Computed values

crystal; symmetry; method; result
CaGaZn; P-6m2; DFT (PBEsol); average volume per atom 20.4 Å³ per atom
Bi3KTeTi3; R-3m; r2SCAN meta-GGA; E_form -0.50 eV atom⁻¹